DFT results

With DFT (PBEsol), we obtain for NiCrSi in Pnma, #62 (magnetic moments in a 90° spiral) a maximum local spin moment of 1.226 μ_B and a relative energy (ferromagnetic start = 0) of 50.68 meV per Cr atom.
With HSE06 hybrid DFT, we obtain for Cr2Se2ClI in Pmm2 (+2% biaxial strain in the (001) plane) a maximum local spin moment of 3.165 μ_B.
Calculations on MnCr2SiSe6 in R3 (-2% biaxial strain in the (0001) plane) with MS-PBEl yield a maximum local spin moment of 4.336 μ_B.
With r2SCAN meta-GGA, we obtain for ZnMnLa2As2S2 in P-4m2, #115 (+1% (100) biaxial strain) a maximum local spin moment of 4.047 μ_B.
Calculations on HfZr2VS8 in C222 with HSE06 hybrid DFT yield a maximum local spin moment of 1.283 μ_B.
With HSE06 hybrid DFT, we obtain for MnScCsCl6 in P312, #149 (cell parameters taken from CsScMnBr6) a maximum local spin moment of 4.610 μ_B.
Calculations on AlNiFeTi in F-43m, #216 with PBEsol+SOC (remark: doubtful) yield a maximum local spin moment of 0.211 μ_B.
With HSE06 hybrid DFT, we obtain for Cu2SrSbF8 in P-1, #2 a maximum local spin moment of 0.440 μ_B.
Calculations on MnNaAsO4 in I-4, #82 (up-up-down magnetic order) with MS-PBEl yield a maximum local spin moment of 4.463 μ_B and a relative total energy (ferromagnetic start = 0) of -2.570 meV per Mn atom.
Calculations on Mn3B7O13Br in F-43c (spins up-up-down) with PBEsol0 yield a maximum local spin moment of 4.187 μ_B and a relative total energy (ferromagnetic start = 0) of -0.276 meV per Mn atom.
Calculations on Ag2CoI4 in P-42m (spins 120° spiral) with DFT (PBEsol) yield a maximum local spin moment of 2.287 μ_B and a ΔE with respect to the parallel-spin start of -7.935 meV per Co atom.
With DFT (PBEsol), we obtain for NbCr3Ag2S8 in R-3m, #166 (magnetic moments in a 120° arrangement) a maximum local spin moment of 2.642 μ_B, a relative energy (ferromagnetic start = 0) of 23.57 meV per Cr atom and an electronic DOS in a window of about ±0.4 eV centered on the Fermi energy of 0.345 states/eV per atom.
With DFT-LDA, we obtain for Au2MnLi in Fm-3m, #225 (spin arrangement: tetrahedral) a maximum local spin moment of 3.704 μ_B.
Calculations on CsOsF6 in R-3m (+0.5% uniaxial strain along [1-100]) with HSE06 hybrid DFT yield a maximum local spin moment of 2.353 μ_B, a strain energy per atom of -0.069 meV atom⁻¹ and a uniaxial stress (tension positive) of 0.107 GPa.
With MS0, we obtain for CrLiRb2I6 in P-3m1, #164 (-2.25% (0001) biaxial strain, out-of-plane dimension fixed) a maximum local spin moment of 2.997 μ_B.
Calculations on FeSbO4 in I4_1md, #109 (AFM stacking of FM (001) layers) with DFT (PBEsol) yield a maximum local spin moment of 3.742 μ_B and a ΔE relative to the FM-initialized calculation of 19.07 meV per Fe atom.
Calculations on BiPd5Mn in P4/mmm, #123 (magnetic moments in a 120° spiral) with optB86b-vdW yield a maximum local spin moment of 3.909 μ_B.
Calculations on BaPbUCoO6 in P4/nmm with r2SCAN meta-GGA yield a maximum local spin moment of 2.506 μ_B and a ΔE vs. F-43m order of 21.02 meV atom⁻¹.
Calculations on ErOCl in P4/nmm, #129 with PBEsol+SOC yield a maximum local spin moment of 2.710 μ_B and a magnitude of the largest atomic orbital magnetic moment of 4.093 μ_B.
With HSE06 hybrid DFT, we obtain for CuFr2F5 in P4/mmm, #123 a maximum local spin moment of 1.230 μ_B.
Calculations on Zn3FeO4 in Amm2, #38 (magnetic moments in a 120° spiral) with PBEsol+U yield a maximum local spin moment of 3.733 μ_B and an energy relative to the FM-initialized state of -8.268 meV per Fe atom.
Calculations on CrPt2In in P4/mmm (+1.2% biaxial strain in the (001) plane) with WC yield a maximum local spin moment of 3.778 μ_B.
Calculations on V2ErCs3O8 in P-3m1, #164 with r2SCAN meta-GGA yield a maximum local spin moment of 2.895 μ_B.
Calculations on GdSbSO2 in Cm with SOGGA11 yield a maximum local spin moment of 6.768 μ_B.
With rSCAN, we obtain for MnCdTe2 in R3m, #160 (remark: not the ground state) a maximum local spin moment of 4.436 μ_B.
With HSE06 hybrid DFT, we obtain for Zn3Mn2Zr in P4/mmm, #123 (remark: not the ground state) a maximum local spin moment of 4.010 μ_B.
With AK13, we obtain for ErRbS2 in R-3m, #166 a maximum local spin moment of 2.747 μ_B.
Calculations on SnCuO2 in C2/m, #12 with HSE12 yield a maximum local spin moment of 0.742 μ_B.
With DD-r2SCANH, we obtain for C10H2CuF12O4 in P-1, #2 a maximum local spin moment of 0.815 μ_B.
In experiments on MnS (wurtzite, P63mc) at ambient pressure, the ordered moment is 5 μB (for Mn). Calculations on wurtzite MnS (under 1.5 GPa) with HSE06 hybrid DFT (remark: not the ground state) yield a maximum local spin moment of 4.505 μ_B.
Calculations on CrTi2Te4 in C2/m (spins parallel) with DFT-LDA yield a maximum local spin moment of 2.622 μ_B.
Calculations on Ni4P2O9 in Pnma, #62 with PBEsol+U yield a maximum local spin moment of 1.824 μ_B.